Simulation summary

Q: What does r2SCAN-D4/SMD//B3LYP-D4 give for the aqueous cleavage of the Si-O bond of Si(OH)3-OH by H3PO4 with H3O⁺ (3 further explicit waters, etchant at 1 mol/L, its parts already together, associative path) (remark: this method missed its lab check; the change with temperature is unreliable)?
A: The log10 of the reaction rate per bond in 1/s from the Eyring equation at 80 °C with the preassociated etchant complex at 1 M is 4.7 and the log10 of the reaction rate per bond in 1/s from the Eyring equation at 160 °C with the preassociated etchant complex at 1 M is 4.3.

Q: What does r2SCAN-D4/SMD//B3LYP-D4 give for the aqueous cleavage of the Ge-O bond of GeH(GeH3)2-OH (a cluster model of germanium) by F⁻ (1 M etchant, 3 more waters treated explicitly, associative channel) (remark: this method missed its lab check; the change with temperature is unreliable; rough, as its top isn't a saddle)?
A: The log10 of the per-bond transition state theory rate in s⁻¹ at 80 °C in 1 M etchant is -0.9.

Q: What does LC-ωPBE-D3(BJ)/SMD//B3LYP-D4 give for the aqueous cleavage of the Si-H bond of Si(OSiH3)(SiH3)(OH)-H (a cluster model of silicon with oxygen) by OH⁻ (1 M etchant, 3 more waters treated explicitly, associative channel) (remark: this method missed its lab check; the change with temperature is unreliable)?
A: The log10 of the per-bond transition state theory rate in s⁻¹ at 80 °C in 1 M etchant is 5.6.

Task: estimate the PBE0-D3(BJ)/SMD//B3LYP-D4 result for hydrolysis of Si(OH)F2–OSi(OH)3 (a cluster mimicking SiO2) at the Si–O bond promoted by H3PO4(aq) (1 M etchant, 3 more waters treated explicitly, associative channel) (remark: this method missed its lab check; the change with temperature is unreliable).
Answer: log10 of the per-bond transition state theory rate in s⁻¹ at 80 °C in 1 M etchant 3.2 and log10 of the per-bond transition state theory rate in s⁻¹ at 160 °C in 1 M etchant 2.7

Q: What does ωB97M-V/C-PCM//B3LYP-D4 give for Si–O bond cleavage in Si(OH)3-OSi(OH)3 (a cluster model of SiO2) by OH⁻ in aqueous solution (1 M etchant, 6 more waters treated explicitly, associative channel) (remark: this method missed its lab check; the change with temperature is unreliable)?
A: The log10 of the per-bond transition state theory rate in s⁻¹ at 80 °C in 1 M etchant is 3.8.

Task: estimate the PBE0-D3(BJ)/SMD//B3LYP-D4 result for the aqueous cleavage of the Ge-O bond of GeH2(GeH3)-OH (a cluster model of germanium) by F⁻ (1 M etchant, 3 more waters treated explicitly, associative channel) (remark: this method missed its lab check; the change with temperature is unreliable; rough, as its top isn't a saddle).
Answer: log10 of the per-bond transition state theory rate in s⁻¹ at 80 °C in 1 M etchant -0.1

Q: What does ωB97M-V/C-PCM//B3LYP-D4 give for the aqueous cleavage of the In-O bond of [In(OH)3-OSi(OH)3]⁻ (a cluster model of a silicate of In) by acid hydrolysis with H3O⁺ (1 M etchant, +3 explicit H2O, hydrolytic cleavage) (remark: this method missed its lab check; the change with temperature is unreliable; the metal has fewer neighbors than in many solids, so may react far more easily than its film; the metal may hold too few waters; ωB97M-V's barriers on metals are below measured ones; forms with a further bridge, which can be much lower, were left out)?
A: The log10 of the per-bond transition state theory rate in s⁻¹ at 80 °C in 1 M etchant is 5.7 and the log10 of the per-bond transition state theory rate in s⁻¹ at 160 °C in 1 M etchant is 6.9.

Task: estimate the DLPNO-CCSD(T)/CBS//B3LYP-D4 plus ωB97M-V/SMD solvation result for the aqueous oxidation of the In-As bond of In(OH)2(H2O)-AsH2 (a cluster model of InAs) by H2O2 (3 further explicit waters, etchant at 1 mol/L, multistep oxidation) (remark: this method missed its lab check; the change with temperature is unreliable; B3LYP-D4 and ωB97M-V disagree, so the saddle may be misplaced; the metal has fewer neighbors than in many solids, so may react far more easily than its film; the metal may hold too few waters; ωB97M-V's barriers on metals are below measured ones).
Answer: log10 of the per-bond transition state theory rate in s⁻¹ at 80 °C in 1 M etchant -3.0